Crystal  Space group  System  Functional  Density of states within about 0.4 eV of the Fermi energy [states/eV per atom]
Si7C  P-43m  V_C^× defect, cell size N_atoms = 32  GGA-PBE  0.258